DFT results

cubic Ta2CrCu (Fm-3m, No. 225) by GAM → softest optical mode frequency at q = 0 (negative if unstable) 152.4 cm⁻¹
Ca2PdNiZn (Imm2) by PBEsol+DMFT → calculated band-gap energy 0.0 eV
monoclinic ordered Cs0.5K0.5HS (Pm, No. 6) by r²SCAN+SOC → hole eff. mass (directional harmonic avg.) 1.088 m0
tetragonal Sn2CuIn (P4/mmm, No. 123) by DFT-LDA (remark: doubtful) → ⟨v_F⟩ 10.77 10⁵ m/s
trigonal HfSn3S3Se5 (P3m1, No. 156), +0.5% strain applied along the [11-20] axis by HSEsol → calculated band-gap energy 1.0 eV
hexagonal Hf2ZrVN4 (P-6m2, No. 187), lattice fixed to that of Hf2ZrTiN4 by r2SCAN meta-GGA → DOS within ~0.2 eV of E_F 0.577 states/eV per atom
orthorhombic Si3Al5 (Cmmm, No. 65) by r2SCAN meta-GGA → calculated band-gap energy 0.0 eV
hexagonal Y3CuZn3Si2 (P-62m, No. 189) by DFT (PBEsol) → DOS within ~0.2 eV of E_F 0.287 states/eV per atom, arithmetic mean of the Voigt and Reuss shear moduli 63.37 GPa, VRH Young's modulus 155.6 GPa, stiffness matrix element C11 154.3 GPa, stiffness matrix element C12 48.50 GPa, stiffness matrix element C13 71.76 GPa
orthorhombic WSe3 (Imma, No. 74) by DFT-LDA (remark: doubtful: it includes the strain energy of another functional's geometry) → formation energy per atom -0.1 eV per atom
hexagonal Ti4ZnInO2 (P-6m2, No. 187), -1.2% isotropic strain within the (10-10) plane by DFT (PBEsol) → calculated band-gap energy 0.0 eV
orthorhombic Cu3VS2Te2 (Cmm2, No. 35) by HSE06 hybrid DFT (remark: doubtful: it includes the strain energy of another functional's geometry) → formation energy per atom -0.5 eV per atom
monoclinic ordered In0.25Ga0.75P0.25Sb0.75 (Cm, No. 8) by DFT (PBEsol) → formation energy per atom 0.0 eV per atom
monoclinic LaAs2 (P2_1/m, No. 11) by MACE-MPA-0 (machine-learned potential) (remark: without LO-TO splitting) → ω_max(Γ) 169 cm⁻¹
LaTiBiO6 (P312) by r2SCAN meta-GGA → softest optical mode frequency at q = 0 (negative if unstable) 77.27 cm⁻¹
Zr3C2 (R3m) by r2SCAN meta-GGA → (ρλ)_c 41.88 10⁻¹⁶ Ω m²
tetragonal Sc2ZnSi2 (P4/mbm, No. 127) by SG4 → formation energy per atom -0.8 eV per atom